Simulation summary

LDA run on wurtzite Al0.83Sc0.17N doped with 12.5% Y on the cation sites, relaxed lattice parameters and positions (zero stress), one Al34Sc8Y6N48 SQS, no configurational averaging finished: open-circuit longitudinal sound velocity along the c axis = 8.45 km/s
r2SCAN+rVV10 run on zinc- and titanium-codoped wurtzite AlN, with 8.33% and 8.33% of cation sites occupied, respectively, film orientation (0001), -2% biaxial strain, Al40Zn4Ti4N48 simulation cell, one quasi-random structure (remark: not checked against measurements) finished: open-circuit longitudinal sound velocity along the c axis = 10.49 km/s
r2SCAN+rVV10 run on wurtzite AlN with Ga on 16.7% of the cation sites and La on 16.7% of the cation sites, stress-free, one quasi-random Al32Ga8La8N48 cell finished: open-circuit longitudinal sound velocity along the c axis = 8.31 km/s
HSE06 run on wurtzite Al0.83Sc0.17N doped with 16.7% In on the cation sites, relaxed lattice parameters and positions (zero stress), one Al32Sc8In8N48 SQS, no configurational averaging finished: open-circuit longitudinal sound velocity along the c axis = 8.66 km/s